| Compound | Case | Functional | Remark | Distance d between the Se at the site of attack and the leaving Se [Å] | Se–O distance (attacked atom to the molecule's O) [Å] | Distance between the O of the molecule and the transferred H [Å] | Se(leaving)–H(transferred) distance [Å] |
|---|---|---|---|---|---|---|---|
| amorphous As2Se3 | reaction Se-Se + H2O → Se-OH + H-Se of one molecule with one Se-Se bond, at one 2.31 Å bond picked as typical, with the attacked Se bonded to 1 Se and 1 As, and the leaving Se to 1 Se and 1 As at an angle of 103° to the bond, with the molecule beside it, before it reacts | r²SCAN+rVV10 | a learned potential made the glass | 2.32 | 3.30 | 0.98 | 3.34 |
| GeSe$_2$ (amorphous) | reaction Se-Se + CH3OH → Se-OCH3 + H-Se of one molecule with one Se-Se bond, at one 2.31 Å bond picked for a low product, with the attacked Se bonded to 1 Se and 1 Ge, and the leaving Se to 1 Se and 1 Ge at an angle of 108° to the bond, in the product | r²SCAN+rVV10 | a learned potential made the glass | 3.76 | 1.84 | 3.29 | 1.49 |